Simulation summary

compound	space group	system	method	remark	result
tetragonal HfZrC2	P4/mmm	uniaxial [001] strain of -2.4%	PW91	-	density of states within about 0.2 eV of the Fermi energy 0.137 states/eV per atom
cubic LiAlPtSn	F-43m	-	WC	-	density of states within about 0.2 eV of the Fermi energy 0.241 states/eV per atom; Fermi-surface average of v_F 7.329 10⁵ m/s
hexagonal MoMn6Co	P-6m2	-	DFT-PBEsol	-	density of states within about 0.2 eV of the Fermi energy 1.346 states/eV per atom
ZrHf3Si4	Pm	-2.4% biaxial strain in the (001) plane	DFT-PBE	-	density of states within about 0.2 eV of the Fermi energy 0.243 states/eV per atom; strain energy per atom 18.14 meV/atom; half-trace of the in-plane stress tensor (compression negative) -7.065 GPa
Cr3Si-type Mo3Sn	-	-	DFT-r2SCAN	-	density of states within about 0.2 eV of the Fermi energy 0.556 states/eV per atom
BaMnSn2	I4/mmm	-	DFT-r2SCAN	-	density of states within about 0.2 eV of the Fermi energy 0.807 states/eV per atom; largest atomic spin magnetic moment 4.038 μB
alpha-Ta2C	P-3m1	-	DFT-PBE	-	density of states within about 0.2 eV of the Fermi energy 0.240 states/eV per atom; Fermi-surface average of v_F 4.055 10⁵ m/s; intraband plasma frequency ω_p (isotropic average) 3.549 eV; ab-plane unscreened plasma frequency 3.409 eV; ħω_p,c 3.815 eV; orientation-averaged ρλ product 22.98 10⁻¹⁶ Ω m²
WVN2	P4/mmm	-	DFT-PBEsol	doubtful	density of states within about 0.2 eV of the Fermi energy 0.706 states/eV per atom; Fermi-surface average of v_F 4.670 10⁵ m/s
Fe2PtPd3Ni2	Amm2	-	vdW-DF2	-	density of states within about 0.2 eV of the Fermi energy 0.843 states/eV per atom; spin polarization near E_F -64.30 %; largest atomic spin magnetic moment 3.213 μB
rhombohedral CuAlNBr	R3m	-	PBE+D3(BJ)	-	density of states within about 0.2 eV of the Fermi energy 0.387 states/eV per atom; Fermi-surface average of v_F 3.169 10⁵ m/s
RuMnCoSi	F-43m	-	DFT-PBEsol	-	density of states within about 0.2 eV of the Fermi energy 0.529 states/eV per atom; Fermi-surface average of v_F 1.766 10⁵ m/s; spin polarization near E_F 98.44 %; G_H 109.0 GPa; VRH Young's modulus 286.4 GPa; elastic stiffness coefficient c11 359.2 GPa
trigonal NbMo2	P-3m1	(0001)-plane biaxial strain: +1.2%	WC	-	density of states within about 0.2 eV of the Fermi energy 0.559 states/eV per atom
TaNb3	Fm-3m	-	DFT-PBE	-	density of states within about 0.2 eV of the Fermi energy 1.511 states/eV per atom; Fermi-surface average of v_F 5.177 10⁵ m/s
trigonal Ta6CN2	P312	(10-10)-plane biaxial strain: -0.8%	DFT-PBE	-	density of states within about 0.2 eV of the Fermi energy 0.302 states/eV per atom; strain energy per atom 3.124 meV/atom; half-trace of the in-plane stress tensor (compression negative) -4.495 GPa
rock-salt mercury telluride	-	external pressure of 0.5 GPa	DFT-PBEsol	-	density of states within about 0.2 eV of the Fermi energy 0.552 states/eV per atom; Fermi-surface average of v_F 8.833 10⁵ m/s; enthalpy relative to the P3221 phase 26.80 meV/atom
La2RuAlO6	P4/mmm	-	DFT-PBEsol	-	density of states within about 0.2 eV of the Fermi energy 0.339 states/eV per atom; spin polarization near E_F -10.48 %; largest atomic spin magnetic moment 0.209 μB